Calculated properties

Within MS-B86bl, yttrium oxybromide (YOBr) [R-3m] (lattice fixed to that of YOCl) is found to have a hole mass (harmonic mean over directions) of 3.338 m_e.